Simulation summary

Calculations on cubic Fe3 Mn1 O12 Sr4 (space group Im-3m) with r2SCAN+U yield an imaginary part of the interband dielectric function at 3 eV of 8.7 and an imaginary part of the interband dielectric function at 5 eV of 1.9.

With r2SCAN meta-GGA, we obtain for trigonal In1 Rh3 Zr2 (space group P-3m1) an imaginary part of the interband dielectric function at 3 eV of 19 and an imaginary part of the interband dielectric function at 5 eV of 12.